Computed values

DFT (LDA) run on tin dioxide (No. 141), cell parameters taken from TiO2 finished: mean distance to the nearest neighbour = 1.906 Å, mean distance from the Sn site to its 6 nearest neighbours = 1.940 Å
DFT-PBEsol run on germanium monosulfide, 2D sheet, cell parameters taken from GeSe finished: mean distance to the nearest neighbour = 2.365 Å, height between the outermost atoms = 2.389 Å, mean distance from the S site to its 3 nearest neighbours = 2.497 Å
DFT-r2SCAN run on tungsten mononitride (No. 186), cell parameters taken from NbN finished: mean distance to the nearest neighbour = 1.980 Å, mean distance from the W site to its 4 nearest neighbours = 2.070 Å
rev-vdW-DF2 run on GeBiSbS4, 2D sheet, +4% in-plane uniaxial strain perpendicular to the shortest lattice vector finished: mean distance to the nearest neighbour = 2.668 Å, height between the outermost atoms = 9.960 Å, shortest distance from S to its first shell of neighbours = 2.502 Å, longest distance from S to its first shell of neighbours = 3.172 Å, transverse strain in the plane = -1.081 %
DFT-PBEsol run on CdLa2Ba2O6 (No. 139), cell parameters taken from Ba2La2MnO6 finished: mean distance to the nearest neighbour = 2.250 Å, mean distance from the Cd site to its 4 nearest neighbours = 1.890 Å
DFT (LDA) run on GaLi3 (No. 225) (remark: doubtful) finished: mean distance to the nearest neighbour = 2.666 Å, mean distance from the Ga site to its 8 nearest neighbours = 2.666 Å
DFT-PBE run on Cd2AsCl (No. 156), (0001)-plane biaxial strain: +2%, cell clamped out of plane finished: mean distance to the nearest neighbour = 2.672 Å, shortest distance from Cd to its first shell of neighbours = 2.580 Å
DFT-PBE run on Pb2SnHfO6 (P4/mmm), on the lattice of Pb2SnTiO6 finished: mean distance to the nearest neighbour = 2.185 Å, mean distance from the Hf site to its 6 nearest neighbours = 2.029 Å
DFT-PBEsol run on Si2CGe (Pm), -2.25% biaxial strain in the (001) plane, other dimensions held finished: mean distance to the nearest neighbour = 2.002 Å, shortest distance from C to its first shell of neighbours = 1.872 Å, longest distance from C to its first shell of neighbours = 1.962 Å
DFT-PBEsol run on δ2-molybdenum mononitride, [11-20], [0001] shear strain component = +6.75% finished: mean distance to the nearest neighbour = 2.100 Å, shortest distance from N to its first shell of neighbours = 2.100 Å, longest distance from N to its first shell of neighbours = 2.225 Å
DFT-PBE run on CoNi3Si4 (R3), +6.75% shear strain between [0001] and [11-20] finished: mean distance to the nearest neighbour = 2.336 Å, shortest distance from Si to its first shell of neighbours = 2.319 Å, longest distance from Si to its first shell of neighbours = 2.865 Å
DFT-PBE run on Zn3Cd3C2Se2 (No. 35), cell parameters taken from Cd3Zn3C2Te2 finished: mean distance to the nearest neighbour = 2.318 Å, mean distance from the Se site to its 4 nearest neighbours = 2.795 Å
DFT-PBE run on Zn2Ba (No. 74), (001)-plane biaxial strain: -3%, cell clamped out of plane finished: mean distance to the nearest neighbour = 2.851 Å, shortest distance from Ba to its first shell of neighbours = 3.497 Å, longest distance from Ba to its first shell of neighbours = 4.421 Å
DFT-PBEsol run on Al6Ni4HfBa (No. 191), ε = -3% along [1-100], all other strain components zero finished: mean distance to the nearest neighbour = 2.529 Å, shortest distance from Ni to its first shell of neighbours = 2.421 Å, longest distance from Ni to its first shell of neighbours = 2.563 Å
DFT-PBEsol run on ordered ZnS0.5Se0.5 (No. 156), (0001)-plane biaxial strain: +3%, cell clamped out of plane finished: mean distance to the nearest neighbour = 2.393 Å, shortest distance from Zn to its first shell of neighbours = 2.351 Å, longest distance from Zn to its first shell of neighbours = 2.478 Å
DFT-PBEsol run on AlGaIn2N4 (No. 7), (001)-plane biaxial strain: +1.6%, cell clamped out of plane finished: mean distance to the nearest neighbour = 1.994 Å, shortest distance from N to its first shell of neighbours = 1.922 Å, longest distance from N to its first shell of neighbours = 2.183 Å